Calculated properties

Pd2Si in P-62m, Zr_Si, the lowest of the inequivalent sites, rich limits set by the pure elements or spontaneous vacancies, ignoring other compounds; RPBE on r2SCAN geometries (remark: not checked against measurements); solution energy of Zr under Pd-rich conditions, relative to bulk Zr: -1.56 eV; solution energy of Zr under Si-rich conditions, relative to bulk Zr: 0.43 eV
dissociation of adsorbed CH3CH into adsorbed CH3 and CH on the (110) surface of tetragonal MoSi2, Mo/Si-terminated; optB88-vdW//rev-vdW-DF2 (remark: the same calculation in rev-vdW-DF2 missed its lab check); activation barrier relative to the adsorbed reactant: 0.89 eV